First-principles data

r²SCAN+rVV10 gives LiMgScBr6 (space group P-31c) a distance to the next valence band of 0.08 eV.

r2SCAN meta-GGA predicts that Li2CoAgH6 (space group P-3m1) has a distance to the next valence band of 0.00 eV.

r²SCAN+rVV10 gives Ba3SiS5 (space group Pnma) a distance to the next valence band of 0.00 eV.

r2SCAN meta-GGA gives SrCuPaS4 (space group P21/m) a distance to the next valence band of 0.06 eV.

r²SCAN+rVV10 predicts that C19H16N2 (space group P-1) has a distance to the next valence band of 0.08 eV.

r2SCAN meta-GGA predicts that LaTiTaO6 (space group Pna21) has a distance to the next valence band of 0.00 eV.

r²SCAN+rVV10 predicts that Rb2TiIBr5 (space group I4mm) has a distance to the next valence band of 0.00 eV.

r2SCAN meta-GGA gives Na3B5O8S (space group P21/c) a distance to the next valence band of 0.00 eV.

r2SCAN meta-GGA predicts that BaPtV2O8 (space group P-3) has a distance to the next valence band of 0.03 eV.

r2SCAN meta-GGA gives Na4CuAuP2 (space group C2/m) a distance to the next valence band of 0.05 eV.

r²SCAN+rVV10 gives TlBiZn2Cl8 (space group R-3) a distance to the next valence band of 0.02 eV.

r²SCAN+rVV10 predicts that CsTlVS3 (space group P-1) has a distance to the next valence band of 1.34 eV.

r²SCAN+rVV10 gives Cs2PoBr4Cl2 (space group I4/mmm) a distance to the next valence band of 0.42 eV.

r²SCAN+rVV10 gives C4H9N (space group P21/c) a distance to the next valence band of 0.00 eV.

r²SCAN+rVV10 predicts that NaCaHgSb (space group F-43m) has a distance to the next valence band of 1.01 eV.

r2SCAN meta-GGA predicts that Ga2(TeO3)3·3H2O (space group R3c) has a distance to the next valence band of 0.00 eV.

r2SCAN meta-GGA predicts that TiAuGa (space group F-43m) has a distance to the next valence band of 0.00 eV.

r²SCAN+rVV10 gives CsSrAsBr6 (space group P312) a distance to the next valence band of 0.38 eV.

r²SCAN+rVV10 gives SbICl4 (space group P1) a distance to the next valence band of 0.38 eV.

r2SCAN meta-GGA predicts that Rb2CoAgH6 (space group P-3m1) has a distance to the next valence band of 0.00 eV.

r2SCAN meta-GGA gives LiYMo2O8 (space group P-1) a distance to the next valence band of 0.01 eV.

r2SCAN meta-GGA predicts that Rb2Sr2WO6 (space group C2/m) has a distance to the next valence band of 0.10 eV.

r²SCAN+rVV10 gives NaSbTeS (space group R3m) a distance to the next valence band of 0.60 eV.

r²SCAN+rVV10 gives Ga4Te3 (space group Pnnm) a distance to the next valence band of 0.22 eV.